Within PET-MAD-S 1.6 (machine-learned potential), zinc selenide (P4_2/mnm, #136) is found to have a highest zone-centre vibration of the computed cell of 227.2 cm⁻¹. Within r2SCAN, tungsten dinitride (P-6m2, #187) is found to have a highest zone-centre vibration of the computed cell of 1084 cm⁻¹. Mg4 S1 Se3 (P6_3mc, #186) was studied in PBEsol, where its highest zone-centre vibration of the computed cell equals 327.2 cm⁻¹ and its energy of mixing from MgSe and MgS in the P63mc structure equals 2.899 meV/atom. Within vdW-DF3-opt2, Cs2NaP (P63/mmc) (remark: doubtful) is found to have a highest zone-centre vibration of the computed cell of 183.8 cm⁻¹. Within MACE-MPA-0 (machine-learned potential), Hf2 Pb1 S6 Sr1 (Imm2, #44) is found to have a highest zone-centre vibration of the computed cell of 400.5 cm⁻¹. GdGaO3 (C2/m) was studied in HSE06, where its highest zone-centre vibration of the computed cell equals 722.8 cm⁻¹ and its largest spin moment on one atom equals 6.914 μB. Within r2SCAN, Ge5 Mo3 Si1 (C2, #5) is found to have a highest zone-centre vibration of the computed cell of 345.7 cm⁻¹ and an energy of mixing from MoSi2 and MoGe2 in the P6222 structure of 15.69 meV/atom. Be1 Cd3 Se4 (P-43m, #215) was studied in PBEsol, where its highest zone-centre vibration of the computed cell equals 434.1 cm⁻¹ and its energy of mixing from BeSe and CdSe in the F-43m structure equals 36.78 meV/atom.